## hexagonal La₂O₃, point defect Sb_La, spin magnetic moments of 1 and 0 μB in charge states -1 and -2, respectively, metastable in charge state -2
r2SCAN + one-dimensional multiphonon theory with HSE06 coupling results
remark: one charge is never the lowest (negative U); such values missed their lab check badly, and real capture can be far faster
direct multiphonon electron capture cross-section at room temperature, charge state -1: 5.1e-17 cm²

## rutile TiO₂ (space group P4₂/mnm), point defect W_Ti, μ_tot(q = +2) = 0 μB, μ_tot(q = +1) = 1 μB
DD-r2SCAN + one-dimensional multiphonon theory with HSE06 coupling results
remark: depends on the cell's size; from an extrapolated curve; other routes probably dominate; such values missed their lab check badly, and real capture can be far faster
direct multiphonon electron capture cross-section at room temperature, charge state +2: 2.5e-15 cm²

## ceria (CeO₂), point defect Sc_Ce, μ_tot(q = +1) = 2 μB, μ_tot(q = 0) = 1 μB
DD-r2SCAN + one-dimensional multiphonon theory with HSE06 coupling results
remark: the same atoms are lower as another defect; the carrier changes its orbital on the way; from an extrapolated curve; such values missed their lab check badly, and real capture can be far faster
σp(T = 300 K) for direct multiphonon capture of a hole at a defect of charge 0: 1.9e-14 cm²

## β-SiC, point defect Co_Si, μ_tot(q = +1) = 0 μB, μ_tot(q = 0) = 1 μB
r2SCAN + one-dimensional multiphonon theory with HSE06 coupling results
remark: from an extrapolated curve; other routes probably dominate; such values missed their lab check badly, and real capture can be far faster
direct multiphonon electron capture cross-section at room temperature, charge state +1: 8.9e-16 cm²

## beta-Si₃N₄, point defect Taᵢ, spin magnetic moments of 1 and 0 μB in charge states 0 and -1, respectively, metastable in charge state -1
r2SCAN + one-dimensional multiphonon theory with HSE06 coupling results
remark: one charge is never the lowest (negative U); other routes probably dominate; such values missed their lab check badly, and real capture can be far faster
direct multiphonon electron capture cross-section at room temperature, charge state 0: 4.2e-19 cm²

## rutile SnO₂, point defect Cd_Sn, spin magnetic moments of 3 and 2 μB in charge states +1 and 0, respectively, metastable in charge state 0
HISS + one-dimensional multiphonon theory with HSE06 coupling results
remark: such values missed their lab check badly, and real capture can be far faster
σp(T = 300 K) for direct multiphonon capture of a hole at a defect of charge 0: 1.4e-16 cm²

## wurtzite ZnO (space group P63mc), vanadium (V, which isn't a vacancy) on Zn's site, net spin 0 μB at charge +3 and 1 μB at charge +2
HSE06 + one-dimensional multiphonon theory results
remark: other routes probably dominate; depends on where the coupling is taken; such values missed their lab check badly, and real capture can be far faster
direct multiphonon electron capture cross-section at room temperature, charge state +3: 1.9e-18 cm²
direct multiphonon electron capture cross-section at 150 K, charge state +3: 1.9e-18 cm²
direct multiphonon electron capture cross-section at 450 K, charge state +3: 2.2e-18 cm²
Cn (300 K, direct multiphonon capture, defect charge q = +3 before capture): 4.5e-11 cm³/s
thermal activation energy of σn near 300 K, electron capture at q = +3: 0.01 eV

## AlAs, point defect Cr_Al, μ_tot(q = +1) = 2 μB, μ_tot(q = 0) = 3 μB
HSE06 + one-dimensional multiphonon theory results
remark: may be a broken-symmetry spin state; from an extrapolated curve; such values missed their lab check badly, and real capture can be far faster
σp(T = 300 K) for direct multiphonon capture of a hole at a defect of charge 0: 8e-15 cm²
σp(T = 150 K) for direct multiphonon capture of a hole at a defect of charge 0: 6.1e-15 cm²
σp(T = 450 K) for direct multiphonon capture of a hole at a defect of charge 0: 8.4e-15 cm²
direct multiphonon rate coefficient for hole capture at room temperature into the defect with initial charge q = 0: 9.6e-08 cm³/s
activation energy of the hole capture cross section near 300 K for charge state 0: 0.01 eV

## wurtzite AlN (space group P63mc), Ta on Al's site, net spin 0 μB at charge +2 and 1 μB at charge +1
DD-r2SCAN + one-dimensional multiphonon theory with HSE06 coupling results
remark: from an extrapolated curve; other routes probably dominate; such values missed their lab check badly, and real capture can be far faster
direct multiphonon electron capture cross-section at room temperature, charge state +2: 2.6e-24 cm²

## CdTe, point defect V_Te, μ_tot(q = +1) = 1 μB, μ_tot(q = 0) = 0 μB
HSE06 + one-dimensional multiphonon theory results
remark: one charge is never the lowest (negative U); one vibration describes it poorly; near or past the s-wave limit, so it only shows fast capture; such values missed their lab check badly, and real capture can be far faster
direct multiphonon electron capture cross-section at room temperature, charge state +1: 2.8e-13 cm²
direct multiphonon electron capture cross-section at 450 K, charge state +1: 2.9e-13 cm²
Cn (300 K, direct multiphonon capture, defect charge q = +1 before capture): 1.1e-05 cm³/s
thermal activation energy of σn near 300 K, electron capture at q = +1: 0.01 eV

## monoclinic HfO2 (space group P21/c), C on O's site next to Si on Hf's site, on the O site with 4 Hf neighbours at a mean 2.20 Å, net spin 0 μB at charge 0 and 1 μB at charge -1
r2SCAN + one-dimensional multiphonon theory with HSE06 coupling results
remark: it has rearranged away from the named sites; one charge is never the lowest (negative U); a lower electronic state was found; one vibration describes it poorly; from an extrapolated curve; such values missed their lab check badly, and real capture can be far faster
direct multiphonon electron capture cross-section at room temperature, charge state 0: 7e-15 cm²

## GaN, nearest-neighbor V_Ga–S_N pair, μ_tot(q = -1) = 1 μB, μ_tot(q = -2) = 0 μB
HISS + one-dimensional multiphonon theory with HSE06 coupling results
remark: such values missed their lab check badly, and real capture can be far faster
direct multiphonon electron capture cross-section at room temperature, charge state -1: 5.1e-22 cm²

## bixbyite In₂O₃, nearest-neighbor V_In–N_O pair, 6-fold O-coordinated In site, mean distance 2.19 Å, total magnetic moment 0 μB for q = +2 and 1 μB for q = +1
DD-r2SCAN + one-dimensional multiphonon theory with HSE06 coupling results
remark: it has rearranged away from the named sites; one charge is never the lowest (negative U); the host also self-traps holes; the repulsion is overstated; such values missed their lab check badly, and real capture can be far faster
σp(T = 300 K) for direct multiphonon capture of a hole at a defect of charge +1: 2.4e-24 cm²

## tetragonal SrTiO3 (space group I4/mcm), Hg on Ti's site, net spin 0 μB at charge +2 and 1 μB at charge +1
HISS + one-dimensional multiphonon theory with HSE06 coupling results
remark: one charge is never the lowest (negative U); depends on the cell's size; may include a distortion of the host itself; other routes probably dominate; such values missed their lab check badly, and real capture can be far faster
direct multiphonon electron capture cross-section at room temperature, charge state +2: 1.1e-17 cm²
σp(T = 300 K) for direct multiphonon capture of a hole at a defect of charge +1: 6.7e-18 cm²

## zircon-type HfSiO₄, point defect Mn_Hf, μ_tot(q = 0) = 3 μB, μ_tot(q = -1) = 4 μB
r2SCAN + one-dimensional multiphonon theory with HSE06 coupling results
remark: from an extrapolated curve; other routes probably dominate; such values missed their lab check badly, and real capture can be far faster
σp(T = 300 K) for direct multiphonon capture of a hole at a defect of charge -1: 5.1e-19 cm²

## InGaZnO4 (space group P2/m), Li on Zn's site next to interstitial F, with its cations ordered, net spin 1 μB at charge -1 and 0 μB at charge -2
HSE06 + one-dimensional multiphonon theory results
remark: the pair isn't bound at some charges; from an extrapolated curve; near or past the s-wave limit, so it only shows fast capture; depends on where the coupling is taken; such values missed their lab check badly, and real capture can be far faster
σp(T = 300 K) for direct multiphonon capture of a hole at a defect of charge -2: 4.1e-13 cm²
σp(T = 150 K) for direct multiphonon capture of a hole at a defect of charge -2: 5.1e-13 cm²
σp(T = 450 K) for direct multiphonon capture of a hole at a defect of charge -2: 4.3e-13 cm²
direct multiphonon rate coefficient for hole capture at room temperature into the defect with initial charge q = -2: 3.3e-06 cm³/s
activation energy of the hole capture cross section near 300 K for charge state -2: 0.00 eV

## GaP, point defect Ta_Ga, μ_tot(q = +1) = 1 μB, μ_tot(q = 0) = 2 μB
r2SCAN + one-dimensional multiphonon theory with HSE06 coupling results
remark: from an extrapolated curve; other routes probably dominate; such values missed their lab check badly, and real capture can be far faster
σp(T = 300 K) for direct multiphonon capture of a hole at a defect of charge 0: 1.2e-22 cm²

## beta-Ga₂O₃, point defect Mo_Ga, 4-fold O-coordinated Ga site, mean distance 1.84 Å, total magnetic moment 0 μB for q = +3 and 1 μB for q = +2, metastable configuration for q = +2
HSE06 + one-dimensional multiphonon theory results
remark: other routes probably dominate; such values missed their lab check badly, and real capture can be far faster
direct multiphonon electron capture cross-section at room temperature, charge state +3: 5.7e-17 cm²
direct multiphonon electron capture cross-section at 150 K, charge state +3: 2e-17 cm²
direct multiphonon electron capture cross-section at 450 K, charge state +3: 1.9e-16 cm²
Cn (300 K, direct multiphonon capture, defect charge q = +3 before capture): 1.3e-09 cm³/s
thermal activation energy of σn near 300 K, electron capture at q = +3: 0.07 eV

## GaAs, nearest-neighbor V_Ga–As_Ga pair, μ_tot(q = +1) = 2 μB, μ_tot(q = 0) = 1 μB
r2SCAN + one-dimensional multiphonon theory with HSE06 coupling results
remark: the same atoms are lower as another defect; the spin is unsure; depends on the cell's size; such values missed their lab check badly, and real capture can be far faster
σp(T = 300 K) for direct multiphonon capture of a hole at a defect of charge 0: 1.1e-14 cm²

## Si, nearest-neighbor Mnᵢ–Au_Si pair, μ_tot(q = +1) = 3 μB, μ_tot(q = 0) = 4 μB
HISS + one-dimensional multiphonon theory with HSE06 coupling results
remark: may be a broken-symmetry spin state; from an extrapolated curve; other routes probably dominate; such values missed their lab check badly, and real capture can be far faster
σp(T = 300 K) for direct multiphonon capture of a hole at a defect of charge 0: 1.8e-20 cm²

## bixbyite Sc₂O₃, point defect V_Sc, 6-fold O-coordinated Sc site, mean distance 2.12 Å, total magnetic moment 0 μB for q = +1 and 1 μB for q = 0
HSE06 + one-dimensional multiphonon theory results
remark: the spin is unsure; may be a broken-symmetry spin state; near or past the s-wave limit, so it only shows fast capture; such values missed their lab check badly, and real capture can be far faster
σp(T = 300 K) for direct multiphonon capture of a hole at a defect of charge 0: 1.7e-14 cm²
σp(T = 150 K) for direct multiphonon capture of a hole at a defect of charge 0: 2.5e-14 cm²
σp(T = 450 K) for direct multiphonon capture of a hole at a defect of charge 0: 1.3e-14 cm²
direct multiphonon rate coefficient for hole capture at room temperature into the defect with initial charge q = 0: 7.5e-08 cm³/s
activation energy of the hole capture cross section near 300 K for charge state 0: -0.02 eV

## ZrSiO₄ (space group I4₁/amd), point defect Al_Si, μ_tot(q = 0) = 1 μB, μ_tot(q = -1) = 0 μB
DD-r2SCAN + one-dimensional multiphonon theory with HSE06 coupling results
remark: the same atoms are lower as another defect; the carrier changes its orbital on the way; from an extrapolated curve; near or past the s-wave limit, so it only shows fast capture; such values missed their lab check badly, and real capture can be far faster
σp(T = 300 K) for direct multiphonon capture of a hole at a defect of charge -1: 2.8e-12 cm²

## cubic BAs (space group F4̄3m), point defect Hᵢ, spin magnetic moments of 1 and 0 μB in charge states 0 and -1, respectively, metastable in charge state 0
r2SCAN + one-dimensional multiphonon theory with HSE06 coupling results
remark: such values missed their lab check badly, and real capture can be far faster
direct multiphonon electron capture cross-section at room temperature, charge state 0: 8.9e-18 cm²

## monoclinic ZrO₂ (space group P2₁/c), vanadium-on-zirconium substitution, μ_tot(q = -1) = 2 μB, μ_tot(q = -2) = 3 μB
r2SCAN + one-dimensional multiphonon theory with HSE06 coupling results
remark: from an extrapolated curve; such values missed their lab check badly, and real capture can be far faster
direct multiphonon electron capture cross-section at room temperature, charge state -1: 3.3e-19 cm²

## HfZrO4 (space group Pc), La on Hf's site, net spin 2 μB at charge +1 and 1 μB at charge 0
DD-r2SCAN + one-dimensional multiphonon theory with HSE06 coupling results
remark: the same atoms are lower as another defect; the host also self-traps holes; from an extrapolated curve; near or past the s-wave limit, so it only shows fast capture; such values missed their lab check badly, and real capture can be far faster
σp(T = 300 K) for direct multiphonon capture of a hole at a defect of charge 0: 3.8e-14 cm²

## diamond-cubic Ge (space group Fd-3m), C on Ge's site next to C on Ge's site, net spin 0 μB at charge -2 and 1 μB at charge -3, in a metastable form at charge -2
r2SCAN + one-dimensional multiphonon theory with HSE06 coupling results
remark: a lower electronic state was found; the pair isn't bound at some charges; such values missed their lab check badly, and real capture can be far faster
direct multiphonon electron capture cross-section at room temperature, charge state -2: 2e-17 cm²

## Si₂N₂O (space group Cmc2₁), point defect Sb_Si, μ_tot(q = 0) = 1 μB, μ_tot(q = -1) = 0 μB
HISS + one-dimensional multiphonon theory with HSE06 coupling results
remark: other routes probably dominate; such values missed their lab check badly, and real capture can be far faster
σp(T = 300 K) for direct multiphonon capture of a hole at a defect of charge -1: 8.5e-23 cm²

## alpha-Al₂O₃, point defect Ptᵢ, spin magnetic moments of 1 and 0 μB in charge states -1 and -2, respectively, metastable in charge state -1
r2SCAN + one-dimensional multiphonon theory with HSE06 coupling results
remark: one charge is never the lowest (negative U); one vibration describes it poorly; depends on where the coupling is taken; such values missed their lab check badly, and real capture can be far faster
direct multiphonon electron capture cross-section at room temperature, charge state -1: 2.8e-18 cm²

## alpha-quartz SiO₂ (space group P3₂21), nearest-neighbor V_O–C_Si pair, spin magnetic moments of 0 and 1 μB in charge states 0 and -1, respectively, metastable in charge state 0
HSE06 + one-dimensional multiphonon theory results
remark: it has rearranged away from the named sites; such values missed their lab check badly, and real capture can be far faster
direct multiphonon electron capture cross-section at room temperature, charge state 0: 1.1e-18 cm²
direct multiphonon electron capture cross-section at 150 K, charge state 0: 7.5e-19 cm²
direct multiphonon electron capture cross-section at 450 K, charge state 0: 1.7e-18 cm²
Cn (300 K, direct multiphonon capture, defect charge q = 0 before capture): 1.9e-11 cm³/s
thermal activation energy of σn near 300 K, electron capture at q = 0: 0.02 eV

## ZnSe, point defect As_Se, μ_tot(q = +1) = 0 μB, μ_tot(q = 0) = 1 μB
HISS + one-dimensional multiphonon theory with HSE06 coupling results
remark: a lower electronic state was found; one vibration describes it poorly; such values missed their lab check badly, and real capture can be far faster
σp(T = 300 K) for direct multiphonon capture of a hole at a defect of charge 0: 6.4e-16 cm²